Formula	Space group	System	Theory	Remark	Result
rhombohedral NaZnTeH	No. 166	-	DFT (r2SCAN)	-	ρ 4.166 g/cm^3; average nearest-neighbour interatomic distance 2.195 Å; unit-cell parameter a 4.257 Å; c 33.07 Å; average Te-site bond length (3 nearest neighbors) 2.678 Å
Fe2NiSi	Imm2	-	DFT (r2SCAN)	-	mean density of states in a window of roughly ±0.4 eV centred on E_F 0.451 states/eV per atom; spin polarization near the Fermi level -22.11 %; max. Γ phonon freq. (computed cell) 337.8 cm⁻¹; maximum site-projected spin moment 2.923 μB
orthorhombic Cu2SnS3	No. 44	+2% equibiaxial strain in (001), other strain components zero	HISS	-	energy difference ΔE with respect to the unstrained lattice 7.334 meV atom⁻¹; average of the two in-plane principal stresses (tension taken as positive) 2.812 GPa
rhombohedral TaMoCN	No. 160	-	DFT-PBEsol	-	heat of formation -0.55 eV atom⁻¹
hexagonal YCo3B2	No. 191	under 10 GPa	HSEsol	-	mean density of states in a window of roughly ±0.2 eV centred on E_F 0.293 states/eV per atom
monoclinic Pb2SnZnSe4	No. 6	-	MACE-MPA-0 (machine-learned potential)	without LO-TO splitting	highest-frequency Γ mode without LO–TO splitting 190 cm⁻¹
Li6Cl2I3Br	P1	-	DFT-PBEsol	-	static relative permittivity 5.1
CuPt-ordered Ga0.5Al0.5As	-	under 2 GPa	DFT-PBEsol	-	volume per atom 22.2 Å^3/atom
SnBr2	C2/m	+0.75% uniaxial strain along [100]	rVV10	-	energy difference ΔE with respect to the unstrained lattice 0.043 meV atom⁻¹; σ (uniaxial, tension positive) 0.060 GPa
cubic TiFeNiAl	No. 216	-	DFT (r2SCAN)	-	lowest zone-center optical phonon frequency (negative if imaginary) 223.3 cm⁻¹
monoclinic Cu5Sn	No. 5	-	AM05	-	mean density of states in a window of roughly ±0.2 eV centred on E_F 0.279 states/eV per atom
L10 TaIr	-	-	vdW-DF3-opt2	-	mean density of states in a window of roughly ±0.2 eV centred on E_F 0.721 states/eV per atom; average band velocity magnitude at E_F 6.561 10⁵ m/s; free-carrier plasma energy averaged over all directions 7.639 eV; bare in-plane plasma frequency ω_p,ab 7.660 eV; Drude plasma energy ħω_p along the c axis 7.597 eV; ρ × λ (directional average) 6.242 10⁻¹⁶ Ω m²
cubic Li2BeSi	No. 216	-	SCAN	-	volume per atom 11.8 Å^3/atom
tetragonal Mg2ScAu	No. 99	-	SCAN+rVV10	doubtful: it includes the strain energy of another functional's geometry	heat of formation -0.53 eV atom⁻¹
orthorhombic V6RuMo	No. 38	-	MACE-MPA-0 (machine-learned potential)	-	isotropic shear modulus μ (Hill approximation) 71.79 GPa; E_Hill 195.3 GPa; Poisson's ratio ν_H in the Hill approximation 0.361; polycrystalline P-wave velocity 6.604 km s⁻¹; transverse acoustic velocity v_T in polycrystalline form 3.083 km s⁻¹; Debye temperature from elastic constants 430.7 K
trigonal Cd3HgSTe3	No. 156	uniaxial strain ∥ [11-20]: -1%	DFT (r2SCAN)	-	unit-cell parameter a 4.528 Å; c 14.80 Å; ρ 6.062 g/cm^3; average nearest-neighbour interatomic distance 2.724 Å; distance from mercury to the closest atom in its first coordination shell 2.810 Å; d_max from Hg to its first coordination shell 2.829 Å
rhombohedral ScInSSe	No. 160	-	DFT-PBEsol	-	heat of formation -1.25 eV atom⁻¹
monoclinic K3BrCl2F6	No. 12	-	DFT (LDA)	doubtful: it includes the strain energy of another functional's geometry	mixing energy relative to KClF2 and KBrF2 in the R-3m structure 0.696 meV atom⁻¹
orthorhombic PbSi3CGe3	No. 38	+2.25% equibiaxial strain in (010), other strain components zero	hybrid DFT (HSE06)	-	calculated energy gap 0.00 eV
orthorhombic Sc2AlN3	No. 63	-	DFT-PBEsol	-	heat of formation -1.72 eV atom⁻¹
orthorhombic ordered ZnS0.75Se0.25	No. 25	-	hybrid DFT (HSE06)	-	calculated energy gap 2.88 eV
orthorhombic InAl3P2Bi2	No. 35	-	DFT (r2SCAN)	-	lowest zone-center optical phonon frequency (negative if imaginary) 48.16 cm⁻¹; directionally averaged lattice thermal conductivity κ_L at room temperature 12.56 W/m·K; isotopically pure lattice thermal conductivity κ_pure at room temperature, averaged over x, y and z 12.57 W/m·K
trigonal MgBeZnTe3	No. 156	-	DFT-PBEsol	-	second-order elastic constant C13 28.50 GPa; second-order elastic constant C33 96.67 GPa; second-order elastic constant C44 14.92 GPa; Poisson's ratio ν_H in the Hill approximation 0.313; polycrystalline P-wave velocity 3.891 km s⁻¹; transverse acoustic velocity v_T in polycrystalline form 2.030 km s⁻¹
orthorhombic SrCaPd2O6	No. 38	-	DFT (LDA)	-	heat of formation -1.88 eV atom⁻¹
rhombohedral CsK2Cu3As2	No. 166	-	PBEsol+D3	-	m_e* 0.27 m₀
K2Sn2Se5S	P1	-	DFT-PBEsol	doubtful	static relative permittivity 13.1
tetragonal BeLi2SiTe4	No. 82	-	DFT-PBEsol	-	lowest zone-center optical phonon frequency (negative if imaginary) 46.65 cm⁻¹; mean high-frequency relative permittivity 7.236; directionally averaged lattice thermal conductivity κ_L at room temperature 4.041 W/m·K; lattice thermal conductivity perpendicular to the c axis at room temperature 3.746 W/m·K; lattice thermal conductivity in the c direction at room temperature 4.633 W/m·K; isotopically pure lattice thermal conductivity κ_pure at room temperature, averaged over x, y and z 4.143 W/m·K
monoclinic In3GaP3As	No. 6	-2.25% biaxial strain parallel to (001)	DFT-PBEsol	-	calculated energy gap 0.41 eV
monoclinic SrInClBr2	No. 11	-	DFT (LDA)	-	m_e* 0.99 m₀
Ga2AlAsSb2	P3m1	-	PET-OMat-S (machine-learned potential)	-	lowest zone-center optical phonon frequency (negative if imaginary) 41.82 cm⁻¹
orthorhombic MgCd2ZnO4	No. 74	-	DFT-PBEsol	without LO-TO splitting	highest-frequency Γ mode without LO–TO splitting 486 cm⁻¹
tetragonal Rb2SrIn	No. 123	-	DFT-PBEsol	-	free-carrier plasma energy averaged over all directions 3.492 eV; bare in-plane plasma frequency ω_p,ab 3.629 eV; Drude plasma energy ħω_p along the c axis 3.201 eV; ρ × λ (directional average) 18.51 10⁻¹⁶ Ω m²; ρλ figure of merit for basal-plane transport 16.93 10⁻¹⁶ Ω m²; ρλ figure of merit for c-axis transport 22.76 10⁻¹⁶ Ω m²